With r²SCAN, we obtain for c-SrTiO₃:Hf (Pm-3m) with Hf_Ti on 12.5% of Ti sites, 2.1×10²¹ cm⁻³ (periodic array of neutral dopants, at the undoped r2SCAN lattice, site symmetry m-3m) (remark: not checked against measurements; forms that distort the whole host were lower) a ⟨dNN⟩ around Hf of 2.011 Å, an off-site displacement of the hafnium atom of 0.00 Å and an average nearest-neighbor distance of the replaced atom in the undoped crystal of 1.953 Å.